Simulation summary

Si(100) (2×1) reconstructed surface with every dimer atom capped by one H, HfCl4 adsorbed on a full inhibitor layer of butylphosphonic acid (bound by BuPO3H2 + H* → PC4H10O3* + H2; 5.1 per nm²), supercell area of 1.18 nm² / r2SCAN+rVV10 / nearest-neighbor distance from the molecule's Hf to inhibitor H 3.24 Å / Δz of the precursor's Hf from the undisturbed layer's top heavy atom, positive above it 2.2 Å
bare Mo(110) surface, HfCl4 adsorbed on a full inhibitor layer of butanal (bound by butanal → C4H7O* + ½ H2; 5.9 per nm²), supercell area of 1.54 nm² / r2SCAN+rVV10 / nearest-neighbor distance from the molecule's Hf to inhibitor H 3.07 Å / Δz of the precursor's Hf from the undisturbed layer's top heavy atom, positive above it 1.6 Å / Q_Bader(adsorbate) 0.00 e
bare W(110) surface, dichlorobis(cyclopentadienyl)hafnium adsorbed on a full inhibitor layer of acetic acid (bound by AcOH → C2H3O2* + ½ H2; 7.4 per nm²), supercell area of 1.48 nm² / r2SCAN+rVV10 / nearest-neighbor distance from the molecule's Hf to inhibitor H 3.35 Å / Δz of the precursor's Hf from the undisturbed layer's top heavy atom, positive above it 4.2 Å / Q_Bader(adsorbate) -0.03 e
bare Ru(0001) surface, tetrakis(dimethylamido)hafnium adsorbed on a full inhibitor layer of bis(dimethylamino)dimethylsilane (bound by SiMe2(NMe2)2 → SiC6H17N2* + ½ H2; 1.9 per nm²), supercell area of 1.57 nm² / r2SCAN+rVV10 / nearest-neighbor distance from the molecule's Hf to inhibitor H 3.22 Å / Δz of the precursor's Hf from the undisturbed layer's top heavy atom, positive above it 2.1 Å / Q_Bader(adsorbate) 0.00 e